Simulation summary

formula, system, theory, remark, energy relative to the antipolar Pbca film [meV per formula unit]
tetragonal (P42/nmc) Hf0.5Zr0.5O2 with Al on 6.25% of the cation sites and compensating vacancies on 1.56% of the O sites, "clamped to the polar phase's (111) plane at -3% biaxial strain, in its own lowest orientation, one quasi-random Hf15Zr15Al2O63 cell", GGA-PBEsol, "the same calculation in r2SCAN+rVV10 missed its lab check; the tetragonal cell is distorted, and is tetragonal only on average", -48.6